DFT results

formula & symmetry & method & remark & result & measured \\
\hline
chalcopyrite silver gallium disulfide & I-42d, #122 & SevenNet-l3i5+D3(BJ) (machine-learned potential) & - & Voigt–Reuss–Hill shear modulus 14.12 GPa; Young's modulus (Voigt–Reuss–Hill average) 39.60 GPa; C11 87.46 GPa; C12 64.41 GPa; C13 59.74 GPa; C33 71.92 GPa & shear modulus = 19 GPa, Young's modulus = 52 GPa, C11 = 87.9 GPa (tetragonal, single crystal, 298 K), C12 = 58.4 GPa (chalcopyrite, Brillouin scattering), C13 = 59.2 GPa (tetragonal, single crystal, 298 K), C33 = 75.8 GPa (tetragonal, single crystal, 298 K) \\
Sc2C3N6 & C2/m & MACE-MPA-0 (machine-learned potential) & - & Voigt–Reuss–Hill shear modulus 51.67 GPa; Young's modulus (Voigt–Reuss–Hill average) 138.2 GPa; maximum phonon frequency at Γ (simulation cell) 2076 cm-1; polycrystalline Poisson's ratio ν (Hill average) 0.338; longitudinal sound speed in the polycrystalline material 8.739 km/s; polycrystalline transverse sound velocity 4.328 km/s & - \\
TaMo3Ru10Co2 & I4/mmm, #139 & SevenNet-0 (machine-learned potential) & - & Voigt–Reuss–Hill shear modulus 40.45 GPa; Young's modulus (Voigt–Reuss–Hill average) 115.1 GPa; maximum phonon frequency at Γ (simulation cell) 217.9 cm-1; energy relative to the composition-weighted average of Ta2Ru5Co and Mo2Ru5Co in their P4/mmm forms 13.86 meV atom⁻¹; polycrystalline Poisson's ratio ν (Hill average) 0.423; longitudinal sound speed in the polycrystalline material 5.096 km/s & - \\
Ag8Al3 & C2/m, #12 & EAM (force field) & - & Voigt–Reuss–Hill shear modulus 30.22 GPa; Young's modulus (Voigt–Reuss–Hill average) 82.28 GPa; polycrystalline Poisson's ratio ν (Hill average) 0.361; longitudinal sound speed in the polycrystalline material 4.056 km/s; polycrystalline transverse sound velocity 1.890 km/s; Debye temperature from elastic constants 247.2 K & - \\
HfPd2Au & P4/mmm, #123 & MACE-MPA-0 (machine-learned potential) & - & Voigt–Reuss–Hill shear modulus 54.14 GPa; Young's modulus (Voigt–Reuss–Hill average) 146.3 GPa; C11 199.4 GPa; C12 168.7 GPa; C13 118.3 GPa; C33 268.5 GPa & - \\
InGaSSe & Pmn2_1, #31 & PET-MAD-S 1.6+D3(BJ) (machine-learned potential) & - & Voigt–Reuss–Hill shear modulus 23.47 GPa; Young's modulus (Voigt–Reuss–Hill average) 57.10 GPa; polycrystalline Poisson's ratio ν (Hill average) 0.216; longitudinal sound speed in the polycrystalline material 3.544 km/s; polycrystalline transverse sound velocity 2.132 km/s; Debye temperature from elastic constants 244.2 K & - \\
Y3Rh2AgIn3 & P-62m, #189 & PET-OMAD-S (machine-learned potential) & - & Voigt–Reuss–Hill shear modulus 30.92 GPa; Young's modulus (Voigt–Reuss–Hill average) 83.28 GPa; C11 130.2 GPa; C12 69.04 GPa; C13 79.76 GPa; C33 101.7 GPa & - \\
Cu3AgSi2Se6 & P1 & PET-OMat-S (machine-learned potential) & - & Voigt–Reuss–Hill shear modulus 22.03 GPa; Young's modulus (Voigt–Reuss–Hill average) 58.85 GPa; maximum phonon frequency at Γ (simulation cell) 415.8 cm-1; energy relative to the composition-weighted average of Cu2SiSe3 and Ag2SiSe3 in their Cm forms 7.948 meV atom⁻¹; polycrystalline Poisson's ratio ν (Hill average) 0.336; longitudinal sound speed in the polycrystalline material 4.163 km/s & - \\
BaZnAlSi2 & I-4m2, #119 & MACE-MPA-0 (machine-learned potential) & doubtful: it relaxed to a cell whose proportions differ from the given one's by over 8% & Voigt–Reuss–Hill shear modulus 27.94 GPa; Young's modulus (Voigt–Reuss–Hill average) 70.50 GPa; C11 90.01 GPa; C12 27.67 GPa; C13 40.35 GPa; C33 54.52 GPa & - \\
TaAu2Cu & P4/mmm, #123 & PET-OMat-S (machine-learned potential) & - & Voigt–Reuss–Hill shear modulus 46.14 GPa; Young's modulus (Voigt–Reuss–Hill average) 125.9 GPa; C11 200.1 GPa; C12 124.7 GPa; C13 140.3 GPa; C33 176.0 GPa & - \\
NaPbIrH6 & F-43m, #216 & DFT (PBEsol) & - & Voigt–Reuss–Hill shear modulus 16.08 GPa; Young's modulus (Voigt–Reuss–Hill average) 42.96 GPa; C11 71.16 GPa; C12 29.93 GPa; C44 13.60 GPa & - \\
Nb3Rh7 & C2/m, #12 & SevenNet-0 (machine-learned potential) & - & Voigt–Reuss–Hill shear modulus 42.03 GPa; Young's modulus (Voigt–Reuss–Hill average) 118.9 GPa; polycrystalline Poisson's ratio ν (Hill average) 0.414; longitudinal sound speed in the polycrystalline material 5.137 km/s; polycrystalline transverse sound velocity 1.967 km/s; Debye temperature from elastic constants 267.7 K & - \\
Sn2Ge11Si3 & Pm, #6 & PET-MAD-S 1.6 (machine-learned potential) & - & Voigt–Reuss–Hill shear modulus 35.26 GPa; Young's modulus (Voigt–Reuss–Hill average) 88.99 GPa; polycrystalline Poisson's ratio ν (Hill average) 0.262; empirical-model Hv 5.324 GPa & - \\
CaPtSn & P-62m, #189 & PET-OMat-S (machine-learned potential) & - & Voigt–Reuss–Hill shear modulus 29.29 GPa; Young's modulus (Voigt–Reuss–Hill average) 78.05 GPa; C11 117.9 GPa; C12 58.12 GPa; C13 65.87 GPa; C33 88.20 GPa & - \\
InAl3Ga2PAs5 & Cm, #8 & GFN1-xTB (tight binding) & - & Voigt–Reuss–Hill shear modulus 26.33 GPa; Young's modulus (Voigt–Reuss–Hill average) 69.47 GPa; maximum phonon frequency at Γ (simulation cell) 393.4 cm-1; energy relative to the composition-weighted average of InAl5PAs5 and InGa5PAs5 in their Cm forms -25.86 meV atom⁻¹; polycrystalline Poisson's ratio ν (Hill average) 0.319; empirical-model Hv 3.976 GPa & - \\
TiNbVIr & F-43m, #216 & MACE-MPA-0 (machine-learned potential) & - & Voigt–Reuss–Hill shear modulus 58.16 GPa; Young's modulus (Voigt–Reuss–Hill average) 161.6 GPa; C11 373.9 GPa; C12 176.8 GPa; C44 40.26 GPa; polycrystalline Poisson's ratio ν (Hill average) 0.389 & - \\